Simulation summary

| formula | symmetry | case | functional | result | lab value |
|---|---|---|---|---|---|
| PtNi7B4 | Cmm2 | - | HSEsol | calculated energy gap 0.00 eV | - |
| geikielite (MgTiO3) | R-3 | uniaxial strain ∥ [0001]: -4.5% | DFT-r2SCAN | calculated smallest valence-to-conduction band gap at the same k-point 4.049 eV | unstrained MgTiO3 (R-3): band gap = 3.7 eV (298 K) |
| KYV2O7 | P4/mmm | - | PBE+U | ΔEf -2.70 eV/atom | - |
| AuSnSb | F-43m | - | DFT-r2SCAN | aggregate shear-wave velocity VS 1.012 km s⁻¹; ΘD (elastic) 115.6 K | - |
| Hf2ZrGeO8 | Cmmm | - | DFT-r2SCAN | volume 11.7 Å³ per atom | - |
| GaSeCl | Pmmn | - | MACE-MPA-0+D3(BJ) (machine-learned potential) | volume 22.4 Å³ per atom | - |
| BaPt3Cu2 | P6/mmm | - | MACE-MPA-0 (machine-learned potential) | bulk modulus B0 115 GPa | - |
| BaNbSb2 | R-3m | - | PET-OMAD-S (machine-learned potential) | volume 28.8 Å³ per atom | - |